formula, space group, method, remark, ΔHf [eV/atom]
monoclinic Pt₈NiAg, P2/m, DFT-HSE06, doubtful, -0.10
rhombohedral B₄PAsSb₂, R3m, optB88-vdW, doubtful: it includes the strain energy of another functional's geometry, 0.19
hexagonal SrAg₅, P6/mmm, PET-OMat-S (machine-learned potential), -, -0.20
rhombohedral MgLu₂SnO₆, R3̄, OFR2, -, -2.83
rhombohedral CaIn₄Sb₂, R3̄m, DFT-HSE06, -, -0.15
rhombohedral ScInN, R3̄m, DFT-r2SCAN, -, -1.06
rhombohedral CoRh₃Se₈, R3̄m, DFT-HSE06, doubtful: it includes the strain energy of another functional's geometry, -0.36
tetragonal InSc₂Zr, P4/mmm, r2SCAN+SOC, doubtful: it includes the strain energy of another functional's geometry, -0.31
tetragonal Zn₂GeO₄, I4̄2m, AM05, -, -1.55
rhombohedral In₂Ga₃As₃Sb₂, R3m, DFT-r2SCAN, -, -0.29
triclinic CsGeTeS₂, P1, optB88-vdW, -, -0.71
triclinic Ba₃SrHf₂Se₄S₄, P1, MACE-MPA-0 (machine-learned potential), -, -1.79
CaIn3, Pm-3m, DFT-PBEsol, -, -0.37
hexagonal ordered Mo₀.₅W₀.₅C, P6₃/mmc, DFT-PBEsol, -, -0.11
MoW3S12, P4, TM, doubtful: it includes the strain energy of another functional's geometry, -0.31
monoclinic Cu₂In₂S₃Te, C2, DFT-PBEsol, -, -0.42
chalcopyrite CdSiSb₂, -, DFT-r2SCAN, -, 0.01
cubic Mn₃Ge, Fm3̄m, RPA@PBEsol, doubtful: it includes the strain energy of another functional's geometry, -0.07
tetragonal RuAl₂, I4/mmm, MACE-MPA-0 (machine-learned potential), -, -0.69
trigonal Cs₂PbF₆, P3̄m1, DFT-HSE06, -, -2.51
rhombohedral GaP₃, R3̄m, DFT-r2SCAN, -, -0.10
orthorhombic SrZn₂O₃, Immm, DFT-r2SCAN, -, -2.06
monoclinic SnTi₂S₂Se₄, C2, HSE06+D3(BJ), -, -1.02
monoclinic Y₄ZrTa₃As₄, C2/m, PET-OMat-S (machine-learned potential), -, -0.86